Simulation summary

[r²SCAN] underdense amorphous InGaZnO4 of density 5.24 g/cm³, Zn atom (bonded to 5 O; 2.67 Å from the defect) at interstitial H (charge -1; as H on metal; nearest metals In at 1.8 Å, Zn at 2.7 Å, Zn at 2.7 Å, Ga at 2.9 Å and Ga at 3.3 Å) (remark: such values missed their lab check; a learned potential made the glass; usually not the lowest form at this charge): nuclear quadrupole coupling constant C_Q of ⁶⁷Zn = 12.7 MHz, quadrupolar asymmetry parameter η_Q = 0.21